DFT results

According to AM05, BaMg2Sb2 [P-3m1, trigonal] (pressurized to 1.5 GPa) has a directionally averaged hole effective mass (harmonic mean) of 0.228 m_e.